First-principles data

| Formula | Space group | System | Method | Remark | Result | measured |
|---|---|---|---|---|---|---|
| orthorhombic InGaO3 | Cmc2_1, orthorhombic | - | DFT (LDA) | - | calculated band gap 1.57 eV | InGaO3 (β-Ga2O3 type, C2/m): band gap = 3.3 eV (approximate) |
| trigonal Mo2SnS6 | P-3m1, trigonal | - | rVV10 | - | calculated band gap 0.00 eV | - |
| tetragonal TiMoRu | P4/nmm, tetragonal | - | hybrid DFT (HSE06) | without LO-TO splitting | highest zone-center phonon frequency 324 cm-1 | - |
| tetragonal Na4Be4AsP3 | I4mm, tetragonal | under 9 GPa | r2SCAN+D4 | - | static dielectric constant 10.2 | - |
| monoclinic Pt2GeO6 | C2/m, monoclinic | - | r2SCAN+rVV10 | without LO-TO splitting | highest zone-center phonon frequency 635 cm-1 | - |
| GaAl3PAs3 | Pmm2 | - | HISS | - | calculated band gap 2.28 eV | - |
| orthorhombic Al2BAs3 | Imm2, orthorhombic | biaxially strained by -0.5% in the (100) plane | hybrid DFT (HSE06) | - | volume 19.3 Å³/atom | - |
| monoclinic MgHgZn2Te3Se | Cm, monoclinic | - | DFT (r2SCAN) | - | volume 29.8 Å³/atom | - |